According to r2SCAN+rVV10, the (20-25) face of La₂MgAl₃ in R-3m has a work function φ of 3.2 eV.
According to r2SCAN+rVV10, the (100) face of Sr₈As₅Te in I-4 has a work function φ of 2.0 eV.
According to r2SCAN, the (301) face of Nb₅Ga₃ in I4/mcm has a work function φ of 4.1 eV.
At the r2SCAN+rVV10 level, the (221) face of ZrB₄ in P4/mbm shows a work function φ of 4.2 eV.
According to r2SCAN, the (0001) face of Zr₂Mn₃Ni in R-3m has a work function φ of 3.4 eV.
According to r2SCAN, the (110) face of Sr₂CuGeSi₂ in Fmmm has a work function φ of 3.4 eV.
According to r2SCAN+rVV10, the (10-2) face of V₃Si₂O₈ in P2₁/c has a work function φ of 4.6 eV.
At the r2SCAN level, the (10-11) face of AlB2-type niobium diboride in P6/mmm shows a work function φ of 4.4 eV. When NbB2 (P6/mmm) is measured, the work function is 4.07 eV (298 K).
At the r2SCAN level, the (010) surface of VAl in Cmmm shows a work function φ of 4.3 eV.
At the r2SCAN level, the (001) face of Ca₃PdCu in P2₁/m shows a work function φ of 2.8 eV.
According to r2SCAN, the (201) face of CoS₂ (cobalt disulfide) in Pa-3 has a work function φ of 5.2 eV.
At the r2SCAN level, the (10-10) face of Y₃Ni₂In₃ in P-62m (spin-paired calculation) shows a work function φ of 3.8 eV.
At the r2SCAN level, the (210) face of Eu₃CdO in Pm-3m shows a work function φ of 2.7 eV.
At the r2SCAN level, the (301) face of Ta₁₁V₄ in P4₂/mnm shows a work function φ of 3.9 eV.
At the r2SCAN level, the (001) face of Cu₅Al₆ in Immm shows a work function φ of 4.5 eV.
At the r2SCAN level, the (011) surface of HfTiRe in Imma shows a work function φ of 2.8 eV.
According to r2SCAN, the (0001) surface of Ni2Bi3 in R-3c (no spin) has a work function φ of 4.2 eV.
According to RPBE, the (-121) face of Pd₇Au₄Cd in P-1 has a work function φ of 5.0 eV.
At the r2SCAN+rVV10 level, the (110) surface of VAu7 in Fm-3m shows a work function φ of 4.9 eV.
At the r2SCAN+rVV10 level, the (103) face of LaPt₂Ge₂ in P4/nmm shows a work function φ of 4.0 eV.
According to r2SCAN, the (11-21) surface of VGe2 in P6222 has a work function φ of 4.3 eV.
At the r2SCAN level, the (110) face of Y₅Pb₄ in Cmce shows a work function φ of 3.3 eV.
At the r2SCAN level, the (110) face of Ti₈O₉ in C2/m shows a work function φ of 1.8 eV.
According to r2SCAN, the (061) face of TaMoB in Cmcm has a work function φ of 4.7 eV.